Simulation summary

* hydroxylated m-HfO2(-111) slab with 2.3 singly coordinated and 2.3 bridge-bonded OH groups per nm² of surface, surface Hf atom (bonded to 6 O, and to Cl of the adsorbate; 1.8 Å below the adsorbate-free surface's top heavy atom; one of 2 alike) beside intact adsorbed InCl3, at a coverage of 0.76/nm²: r2SCAN+rVV10 shortest Hf-O bond distance 2.05 Å, length of the longest hafnium–oxygen bond 2.28 Å, Hf–Cl bond length to the adsorbate 2.71 Å
* GaSb [F-43m, no. 216], (111)[11-2] shear superimposed on a constant hydrostatic tensile stress of 2 GPa, other stress components relaxed, stress and strain relative to the hydrostatic state: RPBE true stress in shear at 21% strain 3.15 GPa, true stress in shear at 24.5% strain 3.37 GPa, true stress in shear at 28% strain 3.51 GPa, true stress in shear at 31.5% strain 3.57 GPa, true stress in shear at 35% strain 3.58 GPa, true stress in shear at 38.5% strain 3.55 GPa